First-principles data

Task: estimate the RPA, on RPBE's structures result for a (0001) slab of ScNiB3 (scandium nickel boride) (R-3m, no. 166) (sites: 1).
Answer: E_ads(H) from the RPA -0.12 eV, ΔE_ads of OH at the RPA level 0.23 eV and RPA adsorption energy of H relative to that of OH -0.34 eV

Q: What does vdW-DF-cx give for Nb3WSe8 (niobium tungsten selenide) (P63/mmc, no. 194)?
A: The ΔH_f is -0.80 eV/atom.